compound  space group  case  functional  calculated band gap [eV]
rhombohedral Mg2ScTaO6  R3  +1.5% equibiaxial strain in (0001)  PBEsol  4.42